DFT results

crystal; system; method; remark; relative energy (polar Pca2_1 phase = 0) [meV per formula unit]
tetragonal (P42/nmc) Hf0.5Zr0.5O2 with Yb on 12.5% of the cation sites and compensating vacancies on 3.12% of the O sites; stress-free, one quasi-random Hf14Zr14Yb4O62 cell; DFT (PBEsol); the same calculation in r2SCAN+rVV10 missed its lab check; -13.3